- GeSb₂Se₄ in R3̄m, no. 166: revPBE+D3(BJ) (remark: doubtful: it includes the strain energy of another functional's geometry) formation energy -0.1 eV per atom
- GePSe3 in P21/c: PET-OMAD-S (machine-learned potential) shear modulus (Hill average) 15.74 GPa, Young's modulus (Hill average) 39.09 GPa, Poisson's ratio (Hill average) 0.242, longitudinal speed of sound in a polycrystal 3.095 km/s, transverse speed of sound in a polycrystal 1.806 km/s, elastic Debye temperature 208.4 K
- CuPbO₂, nanosheet: DFT-LDA (remark: without LO-TO splitting) highest zone-center phonon 567 cm⁻¹
- ZrVW in Imma, no. 74: GGA-PBE calculated band gap 0.0 eV
- Ru₂CuAl in Pmn2₁, no. 31, +1.5% (001) biaxial strain: GGA-PBEsol lattice constant a 4.389 Å, lattice constant b 4.622 Å, lattice constant c 5.218 Å, density 9.184 g/cm³, mean distance to the nearest neighbour 2.596 Å, shortest distance from Cu to its first shell of neighbours 2.594 Å
- BaCaHf₂O₆ in P4/mmm, no. 123: GGA-PBE (remark: doubtful: it includes the strain energy of another functional's geometry) formation energy -3.4 eV per atom
- MnP-type nickel germanide, -0.8% (100) biaxial strain: GGA-PBE density of states within about 0.2 eV of the Fermi level 0.291 states/eV per atom
- MnFeNi6 in P4/mmm: MACE-MPA-0 (machine-learned potential) shear modulus (Hill average) 99.39 GPa, Young's modulus (Hill average) 255.3 GPa, elastic constant C11 289.1 GPa, elastic constant C12 151.1 GPa, elastic constant C13 153.2 GPa, elastic constant C33 282.5 GPa